First-principles data

| Formula | Symmetry | System | Functional | Remark | Electron affinity [eV] |
|---|---|---|---|---|---|
| bulk Janus 3R-MoSSe | - | nanosheet, 2 layers thick | hybrid DFT (HSE06) | doubtful | 3.47 |
| ordered Ge0.4Si0.6 | C2/m, no. 12 | (0 0 1) slab, H-capped slab of thickness 16.0 Å | DFT (PBEsol) | - | 3.86 |
| pseudobrookite-type MgTi2O5 | - | (0 0 1) slab, 10.1 Å thick | r²SCAN+rVV10 | - | 3.82 |
| WSSe | P-3m1 | sheet, 2 layers | HSE06@PBE | doubtful | 2.98 |
| CuPt-ordered In0.5Ga0.5Sb | R3m, no. 160 | (11-20) slab, 6.8 Å thick | DFT (PBE) | - | 4.43 |
| ordered In0.5Ga0.5S | R3m, no. 160 | nanosheet, layer number N = 1 | DFT-LDA | doubtful | 4.76 |
| Sc2AlN3 | I4/mmm | (001) surface, 13.0 Å film | DFT-LDA | - | 3.44 |
| Rb2SiBrI5 | I4mm, no. 107 | (1 0 0) slab, 15.8 Å thick | DFT (PBEsol) | - | 5.31 |
| monoclinic NaOH | P21/m | (010) surface, 8.4 Å film | DFT (PBEsol) | - | 1.48 |
| GeSSe | - | nanosheet | SCAN | doubtful | 6.03 |
| AgCl | - | thin (001)-oriented layer, thickness ~11 Å, Cu replacing the outermost Ag atoms | hybrid DFT (HSE06) | - | 4.14 |
| orthorhombic ZnSiN2 | - | (1 0 0) slab, 13.1 Å thick | DFT (PBE) | - | 3.27 |